interstitial Ru in amorphous La2O3 (charge +1, mean over cells' lowest sites) was studied in r2SCAN meta-GGA (remark: a learned potential made the glass), where its Bader charge of Ru equals 0.58 e and its net spin moment equals 1 μB.